Simulation summary

At the DFT-r2SCAN level, a Zn atom (bonded to 3 O and 1 H; to 4 O without the defect; 1.72 Å from the defect) at an O vacancy holding one H (charge +1; as H on metal; the missing O was bonded to 1 In and 3 Zn; nearest metals Zn at 2.0 Å, Zn at 2.2 Å, In at 2.6 Å, Zn at 2.7 Å and Zn at 3.2 Å) in non-crystalline In-Zn oxide of metal composition In:Zn = 1:5 (remark: not checked against measurements; a learned potential made the glass; without the cell's charged background, about 0.2 eV higher per unit of positive charge; with the core hole its sign may differ) shows an initial-state Zn 1s core-level binding energy shift relative to the Zn average in the defect-free film of 0.60 eV and an initial-state ΔBE(Zn 1s) vs. the same atom without the defect of 0.45 eV. According to rev-vdW-DF2, the band of the symmetric N-C stretch of CH3 bonded to N (2 modes per cell) at the reacting site after the step O-Mo(NMe2)3* → O-MoH(NMe2)2* + MeN=CH2 (earlier: Mo(NMe2)4 binds at O-H and loses NMe2 as HNMe2) on α-cristobalite SiO2(101) with 4.9 single silanols per nm² (1.6 nm² cell) (remark: not checked against measurements; the product may have lower forms) has an out-of-plane IR intensity per cell of 79 km/mol. At the ωB97M-V/C-PCM//B3LYP-D4 with no outer waters level, the ligand substitution reaction of [Ba(H2O)9]²⁺ with C6H5O7³⁻ that produces [Ba(C6H5O7)(H2O)5]⁻ and 4 H2O in aqueous medium (ligand, in any protonation state: citrate) (remark: the same calculation in ωB97M-V/SMD missed its lab check) shows a common logarithm of the equilibrium binding constant at 25 °C of 17.2. At the TASK level, an O vacancy with 2 neighboring O replaced by 2 N, near the a-HfO2/a-In2O3 interface (depth in a-In2O3 = 1.3 Å, relative to interface 1) (remark: one site in one model; the glass itself may hold the carrier; the defect moves or rebonds away from this site; an unsure charge correction; the same calculation in HSE06 missed its lab check) shows a +6/+5 CTL referenced to the VBM of amorphous In2O3 of 1.06 eV and a +5/+2 CTL referenced to the VBM of amorphous In2O3 of 1.17 eV.